DFT results

1. CaInGa (P-6m2): r2SCAN bare Drude plasma energy 1.85 eV, lowest bare plasma energy over all polarisations 1.30 eV, first (lowest) plasmon energy 12.28 eV, solar-weighted absorptance of an optically thick sample 41 %, luminous transmittance of a 10 nm thick film 10 %, spectral width of the hyperbolic regime 0.00 eV
2. Nb<sub>2</sub>WRh (P4/mmm): r2SCAN bare Drude plasma energy 5.07 eV, lowest bare plasma energy over all polarisations 4.98 eV, first (lowest) plasmon energy 22.70 eV, plasmonic FOM (−Re ε/Im ε) at 633 nm 0.28, solar-weighted absorptance of an optically thick sample 34 %, luminous transmittance of a 10 nm thick film 12 %
3. Ti4Au2CN (P-3m1): r2SCAN bare Drude plasma energy 3.05 eV, lowest bare plasma energy over all polarisations 2.64 eV, first (lowest) plasmon energy 11.74 eV, solar-weighted absorptance of an optically thick sample 42 %, luminous transmittance of a 10 nm thick film 26 %, spectral width of the hyperbolic regime 0.00 eV
4. Ba<sub>2</sub>PtIn<sub>6</sub> (P-3m1): r2SCAN bare Drude plasma energy 3.51 eV, first (lowest) plasmon energy 10.53 eV, plasmonic FOM (−Re ε/Im ε) at 633 nm 0.44, solar-weighted absorptance of an optically thick sample 34 %, luminous transmittance of a 10 nm thick film 26 %, spectral width of the hyperbolic regime 0.00 eV